DFT results

With PBEsol+SOC, we obtain for A15 V3Ir in Pm-3n an energy of the highest-frequency phonon mode of 44 meV. With r²SCAN, we obtain for hexagonal ordered Hf0.5Ti0.5B2 in P6/mmm an energy of the highest-frequency phonon mode of 110 meV. Calculations on rhombohedral YNiAl4Ge2 in R-3m with r²SCAN yield an energy of the highest-frequency phonon mode of 46 meV. With r²SCAN, we obtain for orthorhombic tungsten hemicarbide an energy of the highest-frequency phonon mode of 91 meV. Calculations on MoRhP in Pnma with r²SCAN yield an energy of the highest-frequency phonon mode of 57 meV. Calculations on orthorhombic CaMg2Au in Cmcm with r²SCAN yield an energy of the highest-frequency phonon mode of 32 meV. With r²SCAN, we obtain for tetragonal MgGa in I41/a an energy of the highest-frequency phonon mode of 33 meV. Calculations on LaRh3 in R-3m with r²SCAN yield an energy of the highest-frequency phonon mode of 32 meV. With PBEsol+SOC, we obtain for rhombohedral Pd3Te2 in R32 an energy of the highest-frequency phonon mode of 26 meV. Calculations on tetragonal Ir2HfAl in I4/mmm with r²SCAN yield an energy of the highest-frequency phonon mode of 42 meV. With PBEsol+SOC, we obtain for hexagonal Zr3PtCu2Al3 in P-62m an energy of the highest-frequency phonon mode of 45 meV. Calculations on tetragonal SrAuIn2Ge in I4mm with r²SCAN yield an energy of the highest-frequency phonon mode of 25 meV. With r²SCAN, we obtain for orthorhombic W2NiB2 in Immm an energy of the highest-frequency phonon mode of 85 meV. Calculations on tetragonal BaPtSi3 in I4mm with PBEsol+SOC yield an energy of the highest-frequency phonon mode of 46 meV. Calculations on hexagonal YNi2Al3 in P6/mmm with r²SCAN yield an energy of the highest-frequency phonon mode of 49 meV. With r²SCAN, we obtain for tetragonal La2MgGa7 in P-4m2 an energy of the highest-frequency phonon mode of 34 meV.